Va_O-Hf_Al in theta-Al2O3 (spin-1/2 complex with net charge 0 and nearly Cs symmetry, on the aluminum and oxygen sites with 6 O and 3 Al neighbors at mean distances of 1.93 and 1.79 Å respectively) was studied in PBEsol on HSE06 geometries, where its summed spin population Σρ(Al) equals 0.30 electrons, its summed spin population Σρ(Hf) equals 0.44 electrons and its summed spin population Σρ(O) equals 0.26 electrons.
Within DD-PBE0 on HSE06 geometries, Hf_Al-B_Al in wurtzite AlN (0 charge state, S = 1/2, symmetry close to C1) is found to have a summed spin population Σρ(Al) of 0.28 electrons, a summed spin population Σρ(B) of 0.03 electrons, a summed spin population Σρ(Hf) of 0.40 electrons and a summed spin population Σρ(N) of 0.30 electrons.